First-principles data

HSE06 run on Au2 Ge1 Ni1 O4 [P2/m, #10] finished: sizes of the largest moments within atomic spheres (Ni) = 1.70 μB
HSE06 run on Cl6 U1 Y1 [R-3, #148] finished: sizes of the largest moments within atomic spheres (U) = 2.73 μB
HSE06 run on Ca3Ag(CO3)4 [C2] finished: sizes of the largest moments within atomic spheres (Ag) = 0.36 μB, sizes of the largest moments within atomic spheres (O) = 0.11 μB
HSE06 run on BaCaFe4O8 [P-31m] finished: sizes of the largest moments within atomic spheres (Fe) = 3.71 μB
HSE06 run on TiBrCl2 [Amm2] finished: sizes of the largest moments within atomic spheres (Ti) = 0.73 μB
HSE06 run on Ag3 F8 Zr1 [Pm-3m, #221] finished: sizes of the largest moments within atomic spheres (Ag) = 0.26 μB
HSE06 run on K2CoSnO4 [I-4] finished: sizes of the largest moments within atomic spheres (Co) = 2.52 μB
HSE06 run on Li3 Na1 O6 Rh2 [C2/m, #12] finished: sizes of the largest moments within atomic spheres (Rh) = 0.57 μB, sizes of the largest moments within atomic spheres (O) = 0.10 μB